{"formula": "α-GaN", "case": "Si substituting for Ga adjacent to Cd substituting for Ga, charge 0, C1 symmetry, local vibrational mode: the 7th highest of 10 found about its light atoms, mostly of atoms other than the defect's Si, in a phonon gap", "xc": "DFT-r2SCAN", "remark": "its lab check passed, but had no case like this; the defect has a further local mode, which wasn't calculated", "harmonic wavenumber [cm-1]": 499, "harmonic wavenumber (¹⁵N in place of ¹⁴N at an N 1.73 Å from the defect's Si) [cm-1]": 489}
{"formula": "hydroxylated α-Al2O3(0001) surface with 15.3 bridging OH groups per nm²", "case": "band of the symmetric Hf-O stretch of OH bonded to Hf (mixed with the bend of OH bonded to Hf; antisymmetric Al-O stretch of OH bonded to two Al; one mode per cell) at the reacting site after the step O-H* + O-Hf(OH)3* → (O)2Hf(OH)2* + H2O (earlier: HfCl4 binds at O-H and loses Cl as HCl, then H2O replaces the grafted group's Cl with OH, releasing HCl (three times)), computational cell 1.4 nm² in area", "xc": "r²SCAN+rVV10", "remark": "such values missed their lab check in r2SCAN+rVV10; the product may have lower forms; less sure, as it couples to atoms that were held", "harmonic wavenumber [cm-1]": 615}
{"formula": "low-cristobalite SiO2(101) (single-silanol coverage: 4.9 nm⁻²)", "case": "gain peak (mostly the antisymmetric Si-O stretch of O bonded to two Si) in the infrared difference spectrum (after less before, reacting groups only, field normal to the surface, 20 cm-1 line width) of the step O-H* + SiMe3(OMe) → O-SiMe2(OMe)* + CH4, computational cell 1.6 nm² in area", "xc": "r²SCAN+rVV10", "remark": "such values missed their lab check in r2SCAN+rVV10; the product may have lower forms", "harmonic wavenumber [cm-1]": 1189}
{"formula": "Al(111) with no preadsorbed species", "case": "band of the symmetric Al-O stretch of O bonded to three Al (mixed with the motion of the slab's own bonds; one mode per cell) at the reacting site after the step MoO2Cl2 → MoOCl2* + O*, computational cell 1.1 nm² in area", "xc": "DFT-PBEsol", "remark": "such values missed their lab check in r2SCAN+rVV10; the product may have lower forms", "harmonic wavenumber [cm-1]": 485}
{"formula": "Ir(111) with no preadsorbed species", "case": "band of the umbrella of CH3 bonded to Pt (the lower in wavenumber of 2 such; 2 modes per cell) at the reacting site after the step Pt(MeCp)Me3 → C9H15Pt* + H* (Pt(MeCp)Me3 dissociates at a C-H bond of the ring's methyl), computational cell 1.0 nm² in area", "xc": "rev-vdW-DF2", "remark": "such values missed their lab check in r2SCAN+rVV10; the product may have lower forms", "harmonic wavenumber (intensity-weighted mean) [cm-1]": 1198}
{"formula": "zinc blende ZnSe", "sg": "F-43m, cubic", "case": "Li substituting for Zn adjacent to In substituting for Zn, charge 0, Cs symmetry, local vibrational mode: the 3rd highest of 3, mainly a stretch of Se-Li", "xc": "RPBE at r²SCAN's lattice", "harmonic wavenumber (64-site cell, one k-point) [cm-1]": 383}
{"formula": "rock salt MgO", "case": "N substituting for O adjacent to N substituting for O, charge +2, D2h symmetry, local vibrational mode: the highest of 2, mainly a stretch of N-N", "xc": "HSE06 at r²SCAN's lattice", "remark": "its lab check passed, but had no case like this", "harmonic wavenumber [cm-1]": 1412}
{"formula": "β-Si3N4(10-10) surface terminated with 4.5 NH2 and 4.5 NH per nm²", "case": "band of the symmetric N-H stretch of NH2 bonded to Si (one mode per cell) at the reacting site after the step N-H* + Hf(NMe2)4 → N-Hf(NMe2)3* + HNMe2, computational cell 1.3 nm² in area", "xc": "r²SCAN+rVV10", "remark": "such values missed their lab check in r2SCAN+rVV10; the product may have lower forms", "harmonic wavenumber [cm-1]": 3514, "anharmonic wavenumber (Morse estimate) [cm-1]": 3356, "harmonic wavenumber with D in place of H [cm-1]": 2540}
{"formula": "Ge(100)-(2×1):H,SH (one of each per dimer, SH at the same end of every dimer in a row)", "case": "gain peak (mostly the antisymmetric deformation of CH3 bonded to N; the lower in wavenumber of 2 such) in the infrared difference spectrum (after less before, reacting groups only, field normal to the surface, 20 cm-1 line width) of the step S-H* + Hf(NMe2)4 → S-Hf(NMe2)3* + HNMe2, computational cell 1.3 nm² in area", "xc": "r²SCAN+rVV10", "remark": "the product may have lower forms", "harmonic wavenumber [cm-1]": 1462}
{"formula": "cubic InP", "sg": "F-43m, cubic", "case": "Si substituting for In adjacent to O substituting for P, charge 0, Cs symmetry, local vibrational mode: the 2nd highest of 8, an asymmetric P-Si-P stretch", "xc": "DFT-r2SCAN", "harmonic wavenumber [cm-1]": 441, "harmonic wavenumber (64-site cell, one k-point) [cm-1]": 443, "harmonic wavenumber (³⁰Si in place of ²⁸Si at the defect's Si) [cm-1]": 432}
{"formula": "amorphous InGaZnO4 with 6.9 OH per nm²", "case": "band of the Si-H stretch of SiH2 bonded to two O (2 modes per cell) at the reacting site after the step O-SiH2(NHtBu)* + H2O → O-SiH2(OH)* + tBuNH2 (earlier: SiH2(NHtBu)2 binds at O-H and loses NHtBu as tBuNH2), 1.2 nm² cell", "xc": "DFT-PBEsol", "remark": "such values missed their lab check in r2SCAN+rVV10; one small patch, and a learned potential made the glass; the product may have lower forms", "harmonic wavenumber (intensity-weighted mean) [cm-1]": 2156}
{"formula": "bare Mo(110)", "case": "band of the antisymmetric deformation of CH3 bonded to C (the lower in wavenumber of 2 such; one mode per cell) at the reacting site after the step ZnEt2 → ZnEt* + Et*, 1.1 nm² cell", "xc": "rev-vdW-DF2", "remark": "such values missed their lab check in r2SCAN+rVV10; the product may have lower forms", "harmonic wavenumber [cm-1]": 1298}
{"formula": "monoclinic ZrO2", "sg": "P21/c, monoclinic", "case": "Si substituting for Zr, charge -1, C1 symmetry, local vibrational mode: the highest of 2, mainly a stretch of O-Si", "xc": "RPBE at r²SCAN's lattice", "remark": "its lab check passed, but had no case like this", "harmonic wavenumber [cm-1]": 828}
{"formula": "otherwise H-passivated (110) surface of Si", "case": "band of the rock of GeH3 bonded to Si (mixed with the motion of the slab's own bonds; 2 modes per cell) at the reacting site after the step Ge2H6(g) → GeH3* + GeH3* (at two bonded surface atoms (bare Si and bare Ge)), computational cell 1.3 nm² in area", "xc": "r²SCAN+rVV10", "remark": "the product may have lower forms", "harmonic wavenumber (intensity-weighted mean) [cm-1]": 487}
{"formula": "OH-covered monoclinic HfO2(-111) (2.3 terminal OH nm⁻², 2.3 bridging OH nm⁻²)", "case": "band of the skeletal bend at C bonded to two C and N (mixed with the bend of CH bonded to two C; the highest in wavenumber of 3 such; one mode per cell) at the reacting site after the step OH* + aniline → NHPh* + H2O, computational cell 1.3 nm² in area", "xc": "rev-vdW-DF2", "remark": "such values missed their lab check in r2SCAN+rVV10; the product may have lower forms", "harmonic wavenumber [cm-1]": 747}
{"formula": "zinc-blende GaAs", "sg": "F-43m", "case": "Mg on Ga's site next to interstitial H, charge 0, Cs symmetry, local vibrational mode: the 4th highest of 5, mainly a stretch of As-Mg", "xc": "DFT-r2SCAN", "remark": "the cell may be too small", "harmonic wavenumber [cm-1]": 362, "harmonic wavenumber (²⁶Mg in place of ²⁴Mg at the defect's Mg) [cm-1]": 351}
{"formula": "wurtzite ZnO", "sg": "P63mc, hexagonal", "case": "Li in an interstitial position adjacent to Mg substituting for Zn, charge +1, Cs symmetry, local vibrational mode: the 3rd highest of 5, in a phonon gap", "xc": "HSE06 at r²SCAN's lattice", "remark": "its lab check passed, but had no case like this", "harmonic wavenumber [cm-1]": 318}
{"formula": "bare W(110)", "case": "band of the antisymmetric C-H stretch of CH3 bonded to N (mixed with the C-H stretch of CH3 bonded to Si and W; 2 modes per cell) at the reacting site after the step SiMe3(NMe2) → SiMe3* + NMe2*, 1.1 nm² cell", "xc": "DFT-PBEsol", "remark": "such values missed their lab check in r2SCAN+rVV10; the product may have lower forms", "harmonic wavenumber (intensity-weighted mean) [cm-1]": 2960}
{"formula": "cubic Sc2O3", "sg": "Ia-3, cubic", "case": "O-site vacancy adjacent to N substituting for O, charge -1, C1 symmetry, local vibrational mode: the only one", "xc": "DFT-r2SCAN", "remark": "its lab check passed, but had no case like this; may lie within the host's longitudinal optical band", "harmonic wavenumber [cm-1]": 720}
{"formula": "2H-AlN", "case": "H in an interstitial position adjacent to Zr substituting for Al, charge -1, Cs symmetry, local vibrational mode: the 2nd highest of 3", "xc": "HSE06 at r²SCAN's lattice", "harmonic wavenumber [cm-1]": 1526}
{"formula": "zinc blende CdTe", "sg": "F-43m, cubic", "case": "P substituting for Te adjacent to As substituting for Te, charge +1, Cs symmetry, local vibrational mode: the 3rd highest of 4", "xc": "PBEsol at r²SCAN's lattice", "harmonic wavenumber (64-site cell, one k-point) [cm-1]": 240}
{"formula": "ZrHfO4", "sg": "Pc, monoclinic", "case": "Si substituting for Hf adjacent to F substituting for O, polar orthorhombic phase, Hf and Zr in alternate (001) planes, charge +1, at a 3-fold site of O, C1 symmetry, local vibrational mode: the 3rd highest of 3, mostly of atoms other than the defect's Si and F", "xc": "HSE06 at r²SCAN's lattice", "remark": "its lab check passed, but had no case like this", "harmonic wavenumber [cm-1]": 857}
{"formula": "bare (110) facet of InAs", "case": "band of the In-N stretch of N bonded to two C and In (mixed with the skeletal bend at N bonded to two C and In; one mode per cell) at the reacting site after the step SiMe3(NMe2) → SiMe3* + NMe2*, computational cell 1.6 nm² in area", "xc": "DFT-PBEsol", "remark": "the product may have lower forms", "harmonic wavenumber [cm-1]": 478}
{"formula": "Ru(0001) covered by a quarter monolayer of hcp-hollow O in a (2×2) structure", "case": "band of the in-plane vibration of H bonded to three Ru (the lower in wavenumber of 2 such; 2 modes per cell) at the reacting site after the step H2 → H* + H* (H2 dissociates at a bond to H), computational cell 1.0 nm² in area", "xc": "r²SCAN+rVV10", "remark": "such values missed their lab check in r2SCAN+rVV10; the product may have lower forms", "harmonic wavenumber (intensity-weighted mean) [cm-1]": 735, "harmonic wavenumber with D in place of H [cm-1]": 520}
{"formula": "clean Si0.75Ge0.25(001)-2×1", "case": "band of the scissor of AsH2 bonded to Si (one mode per cell) at the reacting site after the step AsH3(g) → AsH2* + H* (at the two atoms of one dimer (bare Si and bare Si)), 2.4 nm² cell", "xc": "r²SCAN+rVV10", "remark": "the product may have lower forms", "harmonic wavenumber [cm-1]": 969, "harmonic wavenumber with D in place of H [cm-1]": 690}
{"formula": "beta-SiC", "case": "H in an interstitial position adjacent to B substituting for C, 3C polytype, charge 0, C2v symmetry, local vibrational mode: the highest of 3, mainly a stretch of B-H", "xc": "HSE06 at r²SCAN's lattice", "harmonic wavenumber [cm-1]": 2594}
{"formula": "bixbyite In2O3", "sg": "Ia-3, cubic", "case": "Sn substituting for In adjacent to N substituting for O, charge +1, C1 symmetry, local vibrational mode: the only one", "xc": "HSE06 at r²SCAN's lattice", "remark": "its lab check passed, but had no case like this; may lie within the host's longitudinal optical band", "harmonic wavenumber [cm-1]": 658}